Q: What does r2SCAN+rVV10//rev-vdW-DF2 give for the reaction H2* → 2 H* on Al-terminated γ-TiAl(110) precovered with 7.3 I per nm² (in-plane cell area 1.37 nm²) (remark: not checked against measurements; the surface itself rearranges; the layer rearranges into a lower form than its reference; an adsorbed state may be short-lived; the search may have missed a lower arrangement of the layer; may include a further rebuilding of the surface; the slab's lower magnetic state isn't used)?
A: The reaction energy E_rxn, non-interacting separate adsorbates is -2.15 eV.